r2SCAN meta-GGA predicts that Hg(Hf) in baddeleyite-type HfO2 (total magnetic moment 1 μB for q = -3 and 0 μB for q = -4, metastable configuration at q = -3) (remark: one charge is never the lowest (negative U); it has rearranged away from the named sites; such values missed their lab check) has a lattice relaxation energy in charge state -3, starting from the relaxed structure of charge state -4 of 1.22 eV, a Huang–Rhys factor S for relaxation in charge state -3 from the geometry of charge state -4 of 73, a ħω_eff, charge state q = -3, along the -3/-4 configuration coordinate of 13 meV, a lattice relaxation energy in charge state -4, starting from the relaxed structure of charge state -3 of 1.45 eV, a Huang–Rhys factor S for relaxation in charge state -4 from the geometry of charge state -3 of 69 and a ħω_eff, charge state q = -4, along the -3/-4 configuration coordinate of 18 meV.
HSE06 hybrid DFT predicts that V(Ga) in wurtzite GaN (total spin moment of 3 μB in the 0 charge state and 2 μB in the -1 charge state) (remark: the spin is unsure; such values missed their lab check) has a lattice relaxation energy in charge state 0, starting from the relaxed structure of charge state -1 of 0.47 eV, a Huang–Rhys factor S for relaxation in charge state 0 from the geometry of charge state -1 of 14, a ħω_eff, charge state q = 0, along the 0/-1 configuration coordinate of 27 meV, a lattice relaxation energy in charge state -1, starting from the relaxed structure of charge state 0 of 0.56 eV, a Huang–Rhys factor S for relaxation in charge state -1 from the geometry of charge state 0 of 13 and a ħω_eff, charge state q = -1, along the 0/-1 configuration coordinate of 37 meV.
r2SCAN meta-GGA predicts that As(i) in Si-I (total spin moment of 0 μB in the +1 charge state and 1 μB in the 0 charge state) (remark: such values missed their lab check) has a lattice relaxation energy in charge state +1, starting from the relaxed structure of charge state 0 of 0.24 eV and a lattice relaxation energy in charge state 0, starting from the relaxed structure of charge state +1 of 0.28 eV.
HSE06 hybrid DFT gives the P(Si)–H(i) pair in beta-Si3N4 (total magnetic moment 0 μB for q = +2 and 1 μB for q = +1, metastable configuration at q = +2) (remark: a lower electronic state was found; it has rearranged away from the named sites; one charge is never the lowest (negative U); the pair isn't bound at some charges; such values missed their lab check) a lattice relaxation energy in charge state +2, starting from the relaxed structure of charge state +1 of 4.44 eV.
r2SCAN meta-GGA gives Zn(Si) in alpha-quartz SiO2 [P3221] (total spin moment of 2 μB in the +2 charge state and 1 μB in the +1 charge state) (remark: it has rearranged away from the named sites; the same atoms are lower as another defect; the spin is unsure; one charge would lose its carrier to a band; from an extrapolated curve; such values missed their lab check) a lattice relaxation energy in charge state +2, starting from the relaxed structure of charge state +1 of 0.73 eV and a Huang–Rhys factor S for relaxation in charge state +2 from the geometry of charge state +1 of 21.
r2SCAN meta-GGA predicts that Re(Si) in 4H-SiC [P63mc] (at the k site of Si, total magnetic moment 2 μ_B for q = +1 and 1 μ_B for q = 0) (remark: such values missed their lab check) has a lattice relaxation energy in charge state +1, starting from the relaxed structure of charge state 0 of 0.28 eV, a Huang–Rhys factor S for relaxation in charge state +1 from the geometry of charge state 0 of 7.2, a ħω_eff, charge state q = +1, along the +1/0 configuration coordinate of 29 meV, a lattice relaxation energy in charge state 0, starting from the relaxed structure of charge state +1 of 0.24 eV, a Huang–Rhys factor S for relaxation in charge state 0 from the geometry of charge state +1 of 6.4 and a ħω_eff, charge state q = 0, along the +1/0 configuration coordinate of 27 meV.
HISS predicts that Te on O's site in monoclinic ZrO2 [P21/c] (on the O site with 3 Zr neighbours at a mean 2.09 Å, net spin 0 μB at charge +2 and 1 μB at charge +1, in a metastable form at charge +1) (remark: it has rearranged away from the named sites; one charge is never the lowest (negative U); such values missed their lab check) has a lattice relaxation energy in charge state +2, starting from the relaxed structure of charge state +1 of 1.71 eV, a Huang–Rhys factor S for relaxation in charge state +2 from the geometry of charge state +1 of 53, a ħω_eff, charge state q = +2, along the +2/+1 configuration coordinate of 29 meV, a lattice relaxation energy in charge state +1, starting from the relaxed structure of charge state +2 of 1.69 eV, a Huang–Rhys factor S for relaxation in charge state +1 from the geometry of charge state +2 of 63 and a ħω_eff, charge state q = +1, along the +2/+1 configuration coordinate of 24 meV.